formula; case; functional; remark; result
aqueous In-N bond-breaking reaction between HF and the [In(OH)3-NH2]⁻ cluster model of InN in caustic solution; 3 extra explicit H2O, [etchant] = 1 M, incoming ligand coordinates to the metal first; ωB97M-V/C-PCM//B3LYP-D4; "this method missed its lab check; includes the metal's uptake of water; the metal may hold too few waters"; "G_rel of the reactant complex (RC) at 25 °C, with the infinitely separated reactants set to zero -85.3 kJ/mol; Gibbs free energy of the first transition state (In-F bond formation) relative to the separated reactants at 25 °C -57.0 kJ/mol; Gibbs free energy of the intermediate (bond intact, new non-water ligand on the metal) relative to the separated reactants at 25 °C -104.1 kJ/mol; G_rel(TS2) at 25 °C (In–N bond rupture, isolated reactants = 0) -67.1 kJ/mol; G_rel of the product complex (25 °C, reference: infinitely separated reactants) -64.0 kJ/mol"
aqueous cleavage of the Si-Cl bond of Si(OSiH3)(OH)2-Cl (a cluster model of SiO2 with leftover Cl) by HF; 3 added explicit waters, c(etchant) = 1 mol/L, along the associative path; r2SCAN-D4/SMD//B3LYP-D4; this method missed its lab check; "G_rel of the reactant complex (RC) at 25 °C, with the infinitely separated reactants set to zero 10.3 kJ/mol; Gibbs free energy of the first transition state (Si-F bond formation and 2 H transfers) relative to the separated reactants at 25 °C 38.4 kJ/mol; ΔG(INT) vs. separated reactants (adduct, 25 °C) 12.3 kJ/mol; G_rel(TS2) at 25 °C (Si–Cl bond rupture, isolated reactants = 0) 14.0 kJ/mol; G_rel of the product complex (25 °C, reference: infinitely separated reactants) -37.6 kJ/mol"
Si–N bond-breaking reaction between OH⁻ and a cluster mimicking silicon nitride (Si(NH2)3-NHSi(NH2)3) under aqueous conditions; 3 added explicit waters, c(etchant) = 1 mol/L, along the associative path; r2SCAN-D4/SMD//B3LYP-D4; this method missed its lab check; "G_rel of the reactant complex (RC) at 25 °C, with the infinitely separated reactants set to zero 18.8 kJ/mol; Gibbs free energy of the first transition state (Si-O bond formation) relative to the separated reactants at 25 °C 66.9 kJ/mol; ΔG of the first intermediate (adduct) vs. separated reactants at 25 °C 38.3 kJ/mol; Gibbs free energy change from the separated reactants to the second intermediate, an adduct, at 25 °C 13.2 kJ/mol; Gibbs free energy of TS3 (H transfer) relative to the separated reactants at 25 °C 42.9 kJ/mol; Gibbs energy of the third reaction intermediate (adduct) minus the summed Gibbs energies of the individual reactants at 25 °C 48.3 kJ/mol"
splitting of Si(CH3)2(OH)–OH (a cluster mimicking low-k organosilica) at the Si–O bond by H3PO4 under aqueous conditions; 1 M etchant, +3 explicit H2O, direct reaction, no adduct formed; r2SCAN-D4/SMD//B3LYP-D4; this method missed its lab check; "G_rel of the reactant complex (RC) at 25 °C, with the infinitely separated reactants set to zero 7.2 kJ/mol; ΔG(separated reactants → TS, 25 °C) for concerted Si–O bond formation and cleavage with 2 H transfers 86.5 kJ/mol; G_rel of the product complex (25 °C, reference: infinitely separated reactants) -3.3 kJ/mol"
aqueous cleavage of the B-O bond of [B(OH)2F-OSiH3]⁻ (a cluster model of borosilicate glass) by water; 3 further explicit waters, in pure water, dissociative path; DLPNO-CCSD(T)/CBS//B3LYP-D4 plus ωB97M-V/SMD solvation; this method missed its lab check; "G_rel of the reactant complex (RC) at 25 °C, with the infinitely separated reactants set to zero 11.4 kJ/mol; Gibbs energy of the first transition state relative to the separated reactants (B-O breaks, 25 °C) 67.9 kJ/mol; Gibbs free energy of the intermediate (bond cleaved, nothing in its place) relative to the separated reactants at 25 °C 41.2 kJ/mol; ΔG_TS2 relative to the free reactants (B-O bond forming, T = 25 °C) 65.3 kJ/mol; G_rel of the product complex (25 °C, reference: infinitely separated reactants) 19.4 kJ/mol"
the aqueous cleavage of the Ge-O bond of Ge(OGeH3)(OH)2-OGeH3 (a cluster model of GeO2) by HCl; 3 further explicit waters, etchant at 1 mol/L, its parts already together, associative path; PBE0-D3(BJ)/SMD//B3LYP-D4; this method missed its lab check; "G_rel of the reactant complex (RC) at 25 °C, with the infinitely separated reactants set to zero 2.7 kJ/mol; first transition-state free energy with respect to infinitely separated reactants (germanium–chlorine bond formation and hydrogen transfer, 25 °C) 16.6 kJ/mol; ΔG(INT) vs. separated reactants (adduct, 25 °C) 15.1 kJ/mol; G_rel(TS2) at 25 °C (Ge–O bond rupture, isolated reactants = 0) 25.8 kJ/mol; G_rel of the product complex (25 °C, reference: infinitely separated reactants) 8.9 kJ/mol"
the aqueous cleavage of the Ge-H bond of GeH(GeH3)2-H (a cluster model of germanium) by HF; 4 further explicit waters, etchant at 1 mol/L, direct path with no adduct; r2SCAN-D4/SMD//B3LYP-D4; this method missed its lab check; "G_rel of the reactant complex (RC) at 25 °C, with the infinitely separated reactants set to zero 25.8 kJ/mol; Gibbs free energy of activation for Ge–F bond formation, Ge–H bond cleavage and 5 H transfers at 25 °C relative to the separated reactants 125.8 kJ/mol; G_rel of the product complex (25 °C, reference: infinitely separated reactants) 25.9 kJ/mol"
water attack facilitated by NH3(aq) on the SiN_x model cluster Si(NH2)2(OH)-NHSiH3 with rupture of the Si–N bond; 3 added explicit waters, c(etchant) = 1 mol/L, along the associative path; ωB97M-V/SMD//B3LYP-D4; this method missed its lab check; "G_rel of the reactant complex (RC) at 25 °C, with the infinitely separated reactants set to zero 28.7 kJ/mol; first transition-state free energy with respect to infinitely separated reactants (silicon–oxygen bond formation and hydrogen transfer, 25 °C) 57.4 kJ/mol; ΔG of the first intermediate (adduct) vs. separated reactants at 25 °C 55.0 kJ/mol; Gibbs free energy change from the separated reactants to the second intermediate, an adduct, at 25 °C -1.6 kJ/mol; Gibbs free energy of TS3 (H transfer) relative to the separated reactants at 25 °C 42.9 kJ/mol; Gibbs energy of the third reaction intermediate (adduct) minus the summed Gibbs energies of the individual reactants at 25 °C 42.3 kJ/mol"
aqueous cleavage of the Si-O bond of Si(SiH3)3-OH (a cluster model of silicon) by HF2⁻; 3 added explicit waters, c(etchant) = 1 mol/L, along the associative path; LC-ωPBE-D3(BJ)/SMD//B3LYP-D4; this method missed its lab check; "G_rel of the reactant complex (RC) at 25 °C, with the infinitely separated reactants set to zero 22.4 kJ/mol; Gibbs free energy of the first transition state (Si-F bond formation and 2 H transfers) relative to the separated reactants at 25 °C 61.9 kJ/mol; ΔG(INT) vs. separated reactants (adduct, 25 °C) 47.4 kJ/mol; G_rel of the product complex (25 °C, reference: infinitely separated reactants) 10.7 kJ/mol"
F⁻-induced Si–Si bond scission in the silicon model cluster Si(OH)3–SiH3 in water; 2 added explicit waters, c(etchant) = 1 mol/L, along the associative path; r2SCAN-D4/SMD//B3LYP-D4; this method missed its lab check; "G_rel of the reactant complex (RC) at 25 °C, with the infinitely separated reactants set to zero -8.0 kJ/mol; Gibbs free energy of the first transition state (Si-F bond formation) relative to the separated reactants at 25 °C 22.9 kJ/mol; ΔG of the first intermediate (adduct) vs. separated reactants at 25 °C 9.8 kJ/mol; Gibbs free energy ΔG at 25 °C of the second transition state, in which the Si–Si bond breaks, referenced to infinitely separated reactants 34.7 kJ/mol; ΔG(IM2) relative to isolated reactants (bond cleaved, new group on central atom, T = 25 °C) 1.8 kJ/mol; Gibbs free energy of TS3 (H transfer) relative to the separated reactants at 25 °C -3.9 kJ/mol"
aqueous acid attack by H3O⁺ on cluster-modeled SiO2 (Si(OH)2F-OSiH3) with hydrolytic Si-O bond rupture; 2 added explicit waters, c(etchant) = 1 mol/L, along the associative path; ωB97M-V/SMD//B3LYP-D4; "this method missed its lab check; probably too high, as the hydronium must stay beside the bond"; "G_rel of the reactant complex (RC) at 25 °C, with the infinitely separated reactants set to zero 24.2 kJ/mol; first transition-state free energy with respect to infinitely separated reactants (silicon–oxygen bond formation and hydrogen transfer, 25 °C) 78.3 kJ/mol; ΔG of the first intermediate (adduct) vs. separated reactants at 25 °C 76.3 kJ/mol; Gibbs free energy change from the separated reactants to the second intermediate, an adduct, at 25 °C 74.9 kJ/mol; free energy of the third transition state (Si-O bond breaking) with respect to the isolated reactants at 25 °C 75.0 kJ/mol; G_rel of the product complex (25 °C, reference: infinitely separated reactants) 48.2 kJ/mol"
OH⁻ attack on the germanium model cluster GeH(GeH3)2-H in water with cleavage of the Ge–H bond; no further explicit waters, etchant at 1 mol/L, direct path with no adduct; LC-ωPBE-D3(BJ)/SMD//B3LYP-D4; "this method missed its lab check; with so few waters the separated reactants lie too high, so the etchant seems too reactive"; "G_rel of the reactant complex (RC) at 25 °C, with the infinitely separated reactants set to zero 15.4 kJ/mol; Gibbs free energy of the intermediate (bond cleaved, new group on the central atom) relative to the separated reactants at 25 °C 76.1 kJ/mol; Gibbs energy ΔG of transition state 2 (transfer of hydrogen) relative to the infinitely separated reactants at 25 °C 78.8 kJ/mol; G_rel of the product complex (25 °C, reference: infinitely separated reactants) 19.2 kJ/mol"
the aqueous oxidation of the Si-Si bond of SiH(SiH3)2-SiH3 (a cluster model of silicon) by H2O2 with H3O⁺; 3 further explicit waters, etchant at 1 mol/L, its parts already together, one-step oxidation; ωB97M-V/C-PCM//B3LYP-D4; this method missed its lab check; "G_rel of the reactant complex (RC) at 25 °C, with the infinitely separated reactants set to zero 29.5 kJ/mol; Gibbs energy of the transition state relative to the separated reactants (2 Si-O bonds form, Si-Si breaks, O-O breaks and 2 H transfers, 25 °C) 141.2 kJ/mol; G_rel of the product complex (25 °C, reference: infinitely separated reactants) -470.8 kJ/mol"
the aqueous oxidation of the Si-H bond of Si(SiH3)(NH2)(OH)-H (a cluster model of silicon with nitrogen) by HO2⁻; 3 further explicit waters, etchant at 1 mol/L, multistep oxidation; ωB97M-V/SMD//B3LYP-D4; this method missed its lab check; "G_rel of the reactant complex (RC) at 25 °C, with the infinitely separated reactants set to zero -0.8 kJ/mol; Gibbs free energy of the first transition state (Si-O bond formation) relative to the separated reactants at 25 °C 18.7 kJ/mol; ΔG(INT) vs. separated reactants (adduct, 25 °C) 2.1 kJ/mol; G_rel of the product complex (25 °C, reference: infinitely separated reactants) -445.4 kJ/mol"
SiF3–CH3 + NH2O⁻(aq) (Si–C cleavage, low-k SiCOH cluster model); 3 added explicit waters, c(etchant) = 1 mol/L, along the associative path; ωB97M-V/C-PCM//B3LYP-D4; this method missed its lab check; "G_rel of the reactant complex (RC) at 25 °C, with the infinitely separated reactants set to zero 36.7 kJ/mol; first transition-state free energy with respect to infinitely separated reactants (silicon–oxygen bond formation and hydrogen transfer, 25 °C) 39.5 kJ/mol; ΔG of the first intermediate (adduct) vs. separated reactants at 25 °C -68.1 kJ/mol; ΔG_TS2 (Si-O bond forming + H transfer, T = 25 °C, relative to the free reactants) 71.5 kJ/mol; Gibbs free energy change from the separated reactants to the second intermediate, an adduct, at 25 °C -26.9 kJ/mol; Gibbs energy of the third transition state relative to the separated reactants (Si-C breaks and H transfer, 25 °C) 47.8 kJ/mol"
Ge–Si bond oxidation in Ge(SiH3)2F-SiH3 (SiGe cluster model) by aqueous H2O2; 3 extra explicit H2O, [etchant] = 1 M, multistep oxidation pathway; ωB97M-V/SMD//B3LYP-D4; this method missed its lab check; "G_rel of the reactant complex (RC) at 25 °C, with the infinitely separated reactants set to zero 22.5 kJ/mol; Gibbs free energy of the first transition state (Si-O bond formation and 2 H transfers) relative to the separated reactants at 25 °C 88.9 kJ/mol; intermediate Gibbs free energy w.r.t. reactants at infinite separation (unbroken bond, 25 °C) 84.3 kJ/mol; Gibbs energy of the second transition state relative to the separated reactants (Ge-O forms, Ge-Si breaks, O-O breaks and 2 H transfers, 25 °C) 102.9 kJ/mol; G_rel of the product complex (25 °C, reference: infinitely separated reactants) -422.1 kJ/mol"
Si–N bond cleavage by F⁻ in the silicon nitride cluster model SiF3-NH2 in aqueous solution; 3 added explicit waters, c(etchant) = 1 mol/L, along the associative path; r2SCAN-D4/SMD//B3LYP-D4; this method missed its lab check; "G_rel of the reactant complex (RC) at 25 °C, with the infinitely separated reactants set to zero 33.4 kJ/mol; ΔG of the first intermediate (adduct) vs. separated reactants at 25 °C -29.2 kJ/mol; ΔG_TS2 relative to the free reactants (Si-O bond forming, T = 25 °C) 8.4 kJ/mol; Gibbs free energy change from the separated reactants to the second intermediate, an adduct, at 25 °C 4.0 kJ/mol; Gibbs energy of the third reaction intermediate (adduct) minus the summed Gibbs energies of the individual reactants at 25 °C -76.5 kJ/mol; Gibbs free energy of the fourth transition state (Si-N bond cleavage) relative to the separated reactants at 25 °C -38.4 kJ/mol"
HCl-assisted H2O2 oxidation of the Si-Si bond of the Si model cluster Si(SiH3)(OH)2-SiH3 in aqueous solution; 3 extra explicit H2O, preassociated etchant at 1 mol/L, multistep oxidation; ωB97M-V/SMD//B3LYP-D4; this method missed its lab check; "G_rel of the reactant complex (RC) at 25 °C, with the infinitely separated reactants set to zero 11.8 kJ/mol; ΔG(INT) vs. separated reactants (adduct, 25 °C) 54.4 kJ/mol; second transition-state free energy at 25 °C for silicon–oxygen bond formation with hydrogen transfer and cleavage of the Si–Si and O–O bonds, referenced to infinitely separated reactants 89.1 kJ/mol; G_rel of the product complex (25 °C, reference: infinitely separated reactants) -541.8 kJ/mol"
F⁻-mediated splitting of GeH(GeH3)2-SiH3 (SiGe model cluster) at its Ge–Si bond under aqueous conditions; 1 M etchant, +3 explicit H2O, direct reaction, no adduct formed; r2SCAN-D4/SMD//B3LYP-D4; this method missed its lab check; "G_rel of the reactant complex (RC) at 25 °C, with the infinitely separated reactants set to zero 31.1 kJ/mol; Gibbs energy of the first intermediate relative to the separated reactants (with the bond broken and a new group on the center, 25 °C) 170.0 kJ/mol; ΔG(IM2) relative to isolated reactants (bond cleaved, new group on central atom, T = 25 °C) 172.0 kJ/mol; Gibbs free energy of TS3 (H transfer) relative to the separated reactants at 25 °C 168.5 kJ/mol; G_rel of the product complex (25 °C, reference: infinitely separated reactants) 68.0 kJ/mol"
scission of the germanium–oxygen bond in Ge(OH)2F-OSiH3 (a molecular model for the oxide of SiGe) by HF in water; 3 added explicit waters, c(etchant) = 1 mol/L, along the associative path; ωB97M-V/SMD//B3LYP-D4; this method missed its lab check; "G_rel of the reactant complex (RC) at 25 °C, with the infinitely separated reactants set to zero 21.8 kJ/mol; first transition-state free energy with respect to infinitely separated reactants (germanium–fluorine bond formation and hydrogen transfer, 25 °C) 22.9 kJ/mol; ΔG of the first intermediate (adduct) vs. separated reactants at 25 °C -1.0 kJ/mol; ΔG_TS2 (Ge-O bond forming + H transfer, T = 25 °C, relative to the free reactants) 18.8 kJ/mol; Gibbs free energy change from the separated reactants to the second intermediate, an adduct, at 25 °C -1.3 kJ/mol; Gibbs energy of the third reaction intermediate (adduct) minus the summed Gibbs energies of the individual reactants at 25 °C 26.9 kJ/mol"
Si–Ge bond oxidation in SiF3-GeH3 (SiGe cluster model) by aqueous H2O2; 3 extra explicit H2O, [etchant] = 1 M, multistep oxidation pathway; r2SCAN-D4/SMD//B3LYP-D4; this method missed its lab check; "G_rel of the reactant complex (RC) at 25 °C, with the infinitely separated reactants set to zero 25.2 kJ/mol; first transition-state free energy with respect to infinitely separated reactants (silicon–oxygen bond formation and hydrogen transfer, 25 °C) 24.1 kJ/mol; ΔG(INT) vs. separated reactants (adduct, 25 °C) 18.0 kJ/mol; free energy of the second transition state (formation of the Ge-O bond, cleavage of the Si-Ge and O-O bonds and hydrogen transfer) with respect to the isolated reactants at 25 °C 10.9 kJ/mol; G_rel of the product complex (25 °C, reference: infinitely separated reactants) -455.4 kJ/mol"
aqueous cleavage of the Si-O bond of SiH2(SiH3)-OH (a cluster model of silicon) by HF2⁻; 3 added explicit waters, c(etchant) = 1 mol/L, along the associative path; LC-ωPBE-D3(BJ)/SMD//B3LYP-D4; this method missed its lab check; "G_rel of the reactant complex (RC) at 25 °C, with the infinitely separated reactants set to zero 22.2 kJ/mol; Gibbs free energy of the first transition state (Si-F bond formation) relative to the separated reactants at 25 °C 61.0 kJ/mol; ΔG(INT) vs. separated reactants (adduct, 25 °C) 31.9 kJ/mol; free energy of the second transition state (Si–O bond breaking and 2 hydrogen transfers) with respect to the isolated reactants at 25 °C 44.3 kJ/mol; G_rel of the product complex (25 °C, reference: infinitely separated reactants) -0.1 kJ/mol"
Si(CH3)(OH)2–OSiH3 + H2PO4⁻(aq) (Si–O cleavage, low-k SiCOH cluster model); 3 added explicit waters, c(etchant) = 1 mol/L, along the associative path; PBE0-D3(BJ)/SMD//B3LYP-D4; this method missed its lab check; "G_rel of the reactant complex (RC) at 25 °C, with the infinitely separated reactants set to zero -2.3 kJ/mol; Gibbs free energy of the first transition state (Si-O bond formation) relative to the separated reactants at 25 °C 58.0 kJ/mol; ΔG(INT) vs. separated reactants (adduct, 25 °C) 51.5 kJ/mol; Gibbs energy of the Si–O cleavage/H-transfer transition state TS2 at 25 °C relative to the reactants at infinite separation 69.2 kJ/mol; G_rel of the product complex (25 °C, reference: infinitely separated reactants) 3.4 kJ/mol"
cleavage of the Ge–Ge bond in the Ge cluster model Ge(GeH3)(OH)2-GeH3 by aqueous NH2O⁻; 3 added explicit waters, c(etchant) = 1 mol/L, along the associative path; LC-ωPBE-D3(BJ)/SMD//B3LYP-D4; this method missed its lab check; "G_rel of the reactant complex (RC) at 25 °C, with the infinitely separated reactants set to zero -2.6 kJ/mol; ΔG of the first intermediate (adduct) vs. separated reactants at 25 °C 14.3 kJ/mol; Gibbs free energy ΔG at 25 °C of the second transition state, in which the Ge–Ge bond breaks, referenced to infinitely separated reactants 67.6 kJ/mol; ΔG(IM2) relative to isolated reactants (bond cleaved, new group on central atom, T = 25 °C) 58.0 kJ/mol; Gibbs free energy of TS3 (H transfer) relative to the separated reactants at 25 °C 79.5 kJ/mol; G_rel of the product complex (25 °C, reference: infinitely separated reactants) 0.9 kJ/mol"
oxidation of the Ge–Sn bond in the GeSn cluster model GeF3-SnH3 by HO2⁻ in water; 3 further explicit waters, etchant at 1 mol/L; ωB97M-V/C-PCM//B3LYP-D4; this method missed its lab check; "G_rel of the reactant complex (RC) at 25 °C, with the infinitely separated reactants set to zero 76.9 kJ/mol; G_rel of the product complex (25 °C, reference: infinitely separated reactants) -437.5 kJ/mol"
Si–N bond-breaking reaction between OH⁻ and a cluster mimicking silicon nitride (Si(OH)3-NH2) under aqueous conditions; 4 added explicit waters, c(etchant) = 1 mol/L, along the associative path; LC-ωPBE-D3(BJ)/SMD//B3LYP-D4; this method missed its lab check; "G_rel of the reactant complex (RC) at 25 °C, with the infinitely separated reactants set to zero -0.6 kJ/mol; first transition-state free energy with respect to infinitely separated reactants (silicon–oxygen bond formation and hydrogen transfer, 25 °C) 47.6 kJ/mol; ΔG of the first intermediate (adduct) vs. separated reactants at 25 °C 14.7 kJ/mol; Gibbs energy ΔG of transition state 2 (transfer of hydrogen) relative to the infinitely separated reactants at 25 °C 33.7 kJ/mol; Gibbs free energy change from the separated reactants to the second intermediate, an adduct, at 25 °C 1.2 kJ/mol; Gibbs energy of the third reaction intermediate (adduct) minus the summed Gibbs energies of the individual reactants at 25 °C -9.8 kJ/mol"
oxidation of the Ge–H bond in the Ge cluster model GeH(GeH3)2-H by HOCl in aqueous solution; one-step oxidation, [etchant] = 1 M, 3 extra explicit H2O; r2SCAN-D4/SMD//B3LYP-D4; this method missed its lab check; "G_rel of the reactant complex (RC) at 25 °C, with the infinitely separated reactants set to zero 27.7 kJ/mol; Gibbs energy of the transition state relative to the separated reactants (Ge-O forms, H-O forms, Ge-H breaks and O-Cl breaks, 25 °C) 66.2 kJ/mol; G_rel of the product complex (25 °C, reference: infinitely separated reactants) -297.6 kJ/mol"
the aqueous cleavage of the Ga-As bond of Ga(OH)2(H2O)-AsH2 (a cluster model of GaAs) by acid hydrolysis with H3O⁺; no further explicit waters, etchant at 1 mol/L, hydrolysis; ωB97M-V/C-PCM//B3LYP-D4; "this method missed its lab check; includes the metal's uptake of water; the metal may hold too few waters; with so few waters the separated reactants lie too high, so the etchant seems too reactive"; "G_rel of the reactant complex (RC) at 25 °C, with the infinitely separated reactants set to zero -78.2 kJ/mol; Gibbs free energy of the first transition state (H transfer) relative to the separated reactants at 25 °C 13.0 kJ/mol; free-energy change at 25 °C from the separated reactants to the intermediate with the bond unbroken and no new group besides water on the metal -32.9 kJ/mol; G_rel(TS2) at 25 °C (Ga–As bond rupture, isolated reactants = 0) -31.7 kJ/mol; G_rel of the product complex (25 °C, reference: infinitely separated reactants) -31.4 kJ/mol"
HF2⁻ attack on a Si(OH)F2-OSiH3 cluster representing SiO2 with Si–O bond rupture in aqueous medium; 3 added explicit waters, c(etchant) = 1 mol/L, along the associative path; LC-ωPBE-D3(BJ)/SMD//B3LYP-D4; this method missed its lab check; "G_rel of the reactant complex (RC) at 25 °C, with the infinitely separated reactants set to zero 16.2 kJ/mol; Gibbs free energy of the first transition state (Si-F bond formation) relative to the separated reactants at 25 °C 33.9 kJ/mol; ΔG of the first intermediate (adduct) vs. separated reactants at 25 °C 0.0 kJ/mol; ΔG_TS2 (Si-F bond forming + H transfer, T = 25 °C, relative to the free reactants) 36.0 kJ/mol; Gibbs free energy change from the separated reactants to the second intermediate, an adduct, at 25 °C 17.8 kJ/mol; Gibbs energy of the third reaction intermediate (adduct) minus the summed Gibbs energies of the individual reactants at 25 °C 6.1 kJ/mol"
hydrolytic Ta–N bond scission by H2O in aqueous solution (oxidised tantalum nitride surface modelled as a TaO(OH)2-NHTaO(OH)2 cluster); hydrolysis in pure water, 3 additional explicit water molecules; ωB97M-V/SMD//B3LYP-D4; "this method missed its lab check; includes the metal's uptake of water; the metal may hold too few waters; forms with a further bridge, which can be much lower, were left out"; "G_rel of the reactant complex (RC) at 25 °C, with the infinitely separated reactants set to zero -109.6 kJ/mol; Gibbs energy of activation Δ‡G from separated reactants (tantalum–nitrogen bond cleavage, T = 25 °C) -65.9 kJ/mol; G_rel of the product complex (25 °C, reference: infinitely separated reactants) -127.4 kJ/mol"
the aqueous cleavage of the Si-H bond of Si(SiH3)3-H (a cluster model of silicon) by HF2⁻; 3 further explicit waters, etchant at 1 mol/L, associative path; r2SCAN-D4/SMD//B3LYP-D4; this method missed its lab check; "G_rel of the reactant complex (RC) at 25 °C, with the infinitely separated reactants set to zero 27.1 kJ/mol; Gibbs free energy of the first transition state (Si-F bond formation and 2 H transfers) relative to the separated reactants at 25 °C 67.0 kJ/mol; ΔG(INT) vs. separated reactants (adduct, 25 °C) 60.6 kJ/mol; Gibbs energy change from the separated reactants to transition state 2 (Si–H bond scission accompanied by hydrogen transfer) at 25 °C 75.8 kJ/mol; G_rel of the product complex (25 °C, reference: infinitely separated reactants) -24.0 kJ/mol"
the aqueous cleavage of the Si-O bond of Si(OH)2-O in the ring Si(OH)2O(Si(OH)2O) (a cluster model of strained SiO2) by HF with H3O⁺; 3 further explicit waters, etchant at 1 mol/L, its parts already together, associative path; LC-ωPBE-D3(BJ)/SMD//B3LYP-D4; this method missed its lab check; "G_rel of the reactant complex (RC) at 25 °C, with the infinitely separated reactants set to zero 25.8 kJ/mol; Gibbs free energy of the first transition state (Si-F bond formation and 2 H transfers) relative to the separated reactants at 25 °C 35.7 kJ/mol; ΔG of the first intermediate (adduct) vs. separated reactants at 25 °C -7.5 kJ/mol; Gibbs free energy change from the separated reactants to the second intermediate, an adduct, at 25 °C -3.9 kJ/mol; G_rel of the product complex (25 °C, reference: infinitely separated reactants) -79.4 kJ/mol"